{"compound": "Ge3SeTe2", "space_group": "P3m1", "system": "ε_biax = +2.4% in the (0001) plane", "method": "HSE", "calculated smallest direct gap [eV]": 0.949, "energy relative to the unstrained cell [meV/atom]": 8.761, "mean in-plane stress, positive in tension [GPa]": 2.213}
{"compound": "Tl2SiF6", "space_group": "Fm-3m", "system": "on the lattice of Cs2SiF6", "method": "B3PW91", "calculated smallest direct gap [eV]": 6.875}
{"compound": "Ca2TeCl2", "space_group": "P-3m1", "system": "on the lattice of Sr2TeCl2", "method": "HSE", "calculated smallest direct gap [eV]": 3.661}
{"compound": "SiS", "space_group": "Cmc21", "system": "ε_biax = +1% in the (010) plane", "method": "HSE06+D3(BJ)", "remark": "doubtful", "calculated smallest direct gap [eV]": 0.774}
{"compound": "RbLiWO4", "space_group": "I-4", "method": "HSE", "calculated smallest direct gap [eV]": 6.368}
{"compound": "M-type LuTaO4", "space_group": "C2/c", "system": "-1.5% strain along the [001] axis, no transverse cell relaxation", "method": "HSE", "calculated smallest direct gap [eV]": 5.882}
{"compound": "NaICl2", "space_group": "P63/mmc", "method": "DD-RSH-CAM", "calculated smallest direct gap [eV]": 4.210}
{"compound": "YInI4", "space_group": "C2/m", "method": "HSE", "calculated smallest direct gap [eV]": 1.808}
{"compound": "chalcopyrite ZnSiAs2", "space_group": "I-42d", "observed": "smallest direct gap = 2.13 eV (chalcopyrite, 298 K)", "method": "r2SCAN+D3(BJ)-ATM", "calculated smallest direct gap [eV]": 1.405}
{"compound": "Ca3MgPSbI2", "space_group": "Pm", "method": "HSE", "calculated smallest direct gap [eV]": 1.421}
{"compound": "Sr4GeTeI2", "space_group": "P2/m", "system": "+3% uniaxial strain along [100]", "method": "rev-vdW-DF2", "remark": "doubtful: the gap is so narrow that the bands may be crossed or inverted", "calculated smallest direct gap [eV]": 0.064}
{"compound": "LaYCu2O2Te2", "space_group": "P4mm", "method": "DD-PBE0", "calculated smallest direct gap [eV]": 2.280}